Calculated properties

Compound & Symmetry & Theory & Remark & Mixing energy relative to C and Si in the Fd-3m structure [meV/atom] \\
\hline
3C-carborundum & F-43m, #216 & GGA-PBEsol & doubtful & -248.1 \\
Si3C5 & P-43m, #215 & MEAM (force field) & - & -128.1 \\
Si7C & P-43m & GGA-PBE & doubtful: it includes the strain energy of another functional's geometry & 173.0 \\